C14H11FN2OS (P-1, No. 2) | r2SCAN+rVV10 | electron occupation of the 2p subshell per nitrogen atom: 3.5 | VBM-referenced center of mass of the occupied N 2p partial DOS: -6.32 eV | electron occupation of the 3p subshell per sulfur atom: 4.4 | VBM-referenced center of mass of the occupied S 3p partial DOS: -1.35 eV | electron occupation of the 2p subshell per fluorine atom: 5.3 | VBM-referenced center of mass of the occupied F 2p partial DOS: -6.20 eV